Simulation summary

Q: What does r2SCAN ΔSCF on r2SCAN+rVV10 geometries give for a surface Hf atom (bonded to 6 O, and to Cl of the adsorbate; 1.2 Å below the adsorbate-free surface's top heavy atom) beside intact adsorbed TaCl5 on clean monoclinic HfO₂(001) slab (areal coverage of 0.95 per square nanometer) (remark: its lab check passed, but had no case like this; the surface is metastable, as it has a lower form; its calibration, in a metal, may not carry over; at best metastable, as a reacted form is lower; less sure for a transition metal in a compound)?
A: The Hf 4f7/2 core-level binding energy (CLBE, from the surface's pre-adsorption vacuum level, aligned to one measured peak) is 22.43 eV.